Simulation summary

Calculations on Ti5S4 (space group I4/m, no. 87) with GGA-PBEsol yield a cell volume per atom of 15.9 Å3/atom.
Calculations on the CuAlSTe (010) surface (space group Cc, no. 9) (d_slab = 7.9 Å) with GGA-PBEsol yield a VBM depth below vacuum of 5.26 eV.
With GGA-PBEsol, we obtain for the BaAg (010) surface (space group Pnma, no. 62) (d_slab = 9.7 Å) a DOS within ~0.2 eV of EF of 0.727 states/eV per atom.
Calculations on Re substituting for Ti in A15 Ti3Ir (space group Pm-3n) (1 in 24) with LDA yield a DOS within ~0.4 eV of EF of 1.267 states/eV per atom.
Calculations on an antimony-on-silicon substitution (SbSi) in Sc4Ga3Si (space group Pmm2, no. 25) (site fraction 1/4) with PET-OMat-S (machine-learned potential) yield a substitution energy of 0.06 eV.
With r²SCAN, we obtain for a gallium-on-zinc substitution (GaZn) in MgRhZn (space group I4mm, no. 107) (site fraction 1/9) a unit cell dimension a of 3.117 Å, a cell length c of 9.239 Å, a doped-site bond distance d_avg, averaged over the 14 nearest neighbours of 2.857 Å and a relative variation of the volume per atom of 0.406 %.
With rev-vdW-DF2, we obtain for MgNi3F8 (space group R-3m, no. 166) a cell volume per atom of 11.6 Å3/atom.
Calculations on the CoAsTe (001) surface (space group P2_13, no. 198) (d_slab = 5.9 Å) with r²SCAN yield a VBM depth below vacuum of 4.89 eV.
With GGA-PBEsol, we obtain for Sc5CoAg4 (space group P4/mmm, no. 123) (remark: without LO-TO splitting) an ω_max(Γ) of 267 cm^-1.
With HSE06, we obtain for a neutral zirconium vacancy (VZr) in Zr2Ir3PtSi4 (space group P-4m2, no. 115) (vs. pure elements, 30 atoms/cell) (remark: doubtful: it includes the strain energy of another functional's geometry) a formation enthalpy of 4.08 eV.
With r²SCAN, we obtain for a carbon-on-nitrogen substitution (CN) (site 1 of 4) in GaAl2N3 (space group C2/m, no. 12) (site fraction 1/18) a substitution energy of 4.29 eV.
With GGA-PBEsol, we obtain for an aluminum-on-silicon substitution (AlSi) in A15 W3Si (space group Pm-3n, no. 223) (site fraction 1/8) a substitution energy of 0.01 eV.
Calculations on a (110) thin film of MoMnAs (around 8 Å in thickness, indices relative to the ordered structure's axes, outermost Mn exchanged for Fe) with HSE06 yield a workfunction of 4.46 eV.
With PET-MAD-S 1.6 (machine-learned potential), we obtain for MgTl2Cl4 (space group C2/m, no. 12) a compression modulus of 19 GPa.
With TPSS, we obtain for a neutral aluminum-on-silver antisite (AlAg) in Mg3Ag2Al7 (space group R-3m, no. 166) (vs. pure elements, 48 atoms/cell) (remark: doubtful: it includes the strain energy of another functional's geometry) a formation enthalpy of 0.73 eV.
With rVV10, we obtain for a 2D slab of LuSbI6 (space group C2, no. 5) (2 layers thick) a cleavage energy of 0.26 J/m2.
Calculations on a neutral zinc-on-barium antisite (ZnBa) in double perovskite Ba2ZnUO6 (vs. pure elements, 30 atoms/cell) with LDA yield a formation enthalpy of 5.09 eV.
With PET-OMAD-S (machine-learned potential), we obtain for Zr2Al3 (space group P4/m, no. 83) a cell volume per atom of 18.2 Å3/atom.
Calculations on PtAgO2 (space group C2/m, no. 12) with HISS yield a calculated energy gap of 1.88 eV.
With r²SCAN+rVV10+SOC, we obtain for a neutral Au vacancy (site 3 of 3) in La2Au4AgGe3 (space group P-4m2) (30-atom cell) a DOS within ~0.4 eV of EF of 0.402 states/eV per atom.
Calculations on Ti substituting for V in ZrVGe (space group I4/mmm) (1 in 10) with vdW-DF2 (remark: doubtful: it includes the strain energy of another functional's geometry) yield a substitution energy of -0.31 eV.
Calculations on Cs2NbI6 (space group Fm-3m, no. 225) with vdW-DF3-opt1 yield a formation energy from the elements of -1.34 eV atom⁻¹.
With GGA-PBEsol, we obtain for a neutral palladium-on-chlorine antisite (PdCl) in a sheet of PdCl2 (36 atoms/cell) (remark: doubtful) an EA of 5.74 eV.
With HSE06, we obtain for Ta2Mo (space group P-3m1, no. 164) a DOS within ~0.4 eV of EF of 0.816 states/eV per atom.
With SOGGA, we obtain for beta-BiF3 a calculated largest gap near EF of 4.497 eV and a calculated gap between the highest occupied and lowest unoccupied levels of 4.497 eV.
Calculations on a 2D slab of GaSBr (space group Pmn2_1, no. 31) (3 layers thick) with rVV10 yield an EA of 4.83 eV.
With HISS, we obtain for a neutral Nb vacancy in a sheet of InNbO3 (30-atom cell) (remark: doubtful) an EA of 4.13 eV.
With r²SCAN, we obtain for Ga4N2PAs (space group Amm2) a unit cell dimension a of 3.563 Å, a b of 7.137 Å and a cell length c of 10.03 Å.
In experiments on undoped BaZrO3 (cubic perovskite, Pm-3m), the band gap is 5.3 eV. With B1WC, we obtain for a zinc-on-zirconium substitution (ZnZr) in cubic perovskite BaZrO3 (site fraction 1/8) (remark: doubtful: the moment doesn't fit the electron count, so bands are partly filled on this k-mesh) a calculated largest gap near EF of 3.773 eV, a calculated gap between the highest occupied and lowest unoccupied levels of 0.000 eV, a net μ_spin per cell of 0.750 Bohr magnetons and a largest single-site spin moment (m_max) of 0.065 Bohr magnetons.
Calculations on an indium-on-magnesium substitution (InMg) in Mg2Fe3P (space group R-3m, no. 166) (6.25% In substitution) with PBEsol+DMFT (remark: not the ground state) yield a largest persistent d-electron local moment in the paramagnet of 1.275 Bohr magnetons and a largest instantaneous d-electron local moment of 2.038 Bohr magnetons.
Calculations on the Rb2TeAt6 (101) surface (space group I4/m, no. 87) (d_slab = 6.7 Å) with GGA-PBEsol yield a VBM depth below vacuum of 5.33 eV.
With vdW-DF3-opt1, we obtain for the LaNiCu2 (11-20) surface (space group R3m, no. 160) (d_slab = 4.1 Å) (remark: doubtful: it includes the strain energy of another functional's geometry) an E_surf of 1.49 J/m2.